{"formula": "C8H8N8S2Zn", "sg": "P-1, triclinic", "xc": "r2SCAN + spin-orbit coupling", "r2SCAN gap with the coupling [eV]": 3.88}
{"formula": "CaBiInBr6", "sg": "P-31c", "xc": "r2SCAN + spin-orbit coupling", "r2SCAN gap with the coupling [eV]": 1.63}
{"formula": "ordered In0.25Al0.75Sb", "sg": "P-43m, cubic", "xc": "r2SCAN + spin-orbit coupling", "r2SCAN gap with the coupling [eV]": 1.00}
{"formula": "Rb2TlCaCl5", "sg": "P4/mmm, tetragonal", "xc": "r2SCAN + spin-orbit coupling", "r2SCAN gap with the coupling [eV]": 3.64}
{"formula": "Sr2InSbS5", "sg": "Cmc21", "xc": "r2SCAN + spin-orbit coupling", "r2SCAN gap with the coupling [eV]": 1.51}
{"formula": "C8H12Br4", "sg": "P21/c, monoclinic", "xc": "r2SCAN + spin-orbit coupling", "r2SCAN gap with the coupling [eV]": 4.90}
{"formula": "KMgAlSb2", "sg": "C2/m, monoclinic", "xc": "r2SCAN + spin-orbit coupling", "r2SCAN gap with the coupling [eV]": 1.00}
{"formula": "Cs2Cd2S3", "sg": "C2/m", "xc": "r2SCAN + spin-orbit coupling", "r2SCAN gap with the coupling [eV]": 1.91}
{"formula": "La2NI3", "sg": "C2/m", "xc": "r2SCAN + spin-orbit coupling", "r2SCAN gap with the coupling [eV]": 1.66}
{"formula": "Rb2KMg3H9", "sg": "R-3m, rhombohedral", "xc": "r2SCAN + spin-orbit coupling", "r2SCAN gap with the coupling [eV]": 3.53}
{"formula": "Cs2ZnTe2", "sg": "Ibam, orthorhombic", "xc": "r2SCAN + spin-orbit coupling", "r2SCAN gap with the coupling [eV]": 2.46}
{"formula": "SrCa2I6", "sg": "C2/m", "xc": "r2SCAN + spin-orbit coupling", "r2SCAN gap with the coupling [eV]": 3.66}
{"formula": "Sr2YAsO6", "sg": "Fm-3m, cubic", "xc": "r2SCAN + spin-orbit coupling", "r2SCAN gap with the coupling [eV]": 4.70}
{"formula": "MgCdTi2O6", "sg": "R3, rhombohedral", "xc": "r2SCAN + spin-orbit coupling", "r2SCAN gap with the coupling [eV]": 3.62}
{"formula": "FrAuPo2", "sg": "P4/mbm, tetragonal", "xc": "r2SCAN + spin-orbit coupling", "r2SCAN gap with the coupling [eV]": 0.12}
{"formula": "CsRb3K2I6", "sg": "C2/m", "xc": "r2SCAN + spin-orbit coupling", "r2SCAN gap with the coupling [eV]": 4.23}